Computed values

F-terminated amorphous HfO2 (6.7 F nm⁻²), Cl atom (bonded to 2 F, and to O of the surface) of intact adsorbed ClF3, coverage 0.84 × 10¹⁴ cm⁻² by r2SCAN+rVV10 (remark: one small patch, and a learned potential made the glass; the surface is metastable, as it has a lower form; partly dissociated, with a bond stretched by over 18%; at best metastable, as a reacted form is lower) → shortest bond length Cl-F 1.65 Å, longest bond length Cl-F 1.70 Å, bond length Cl-O (to the surface) 2.05 Å, height above the adsorbate-free surface's top heavy atom -0.7 Å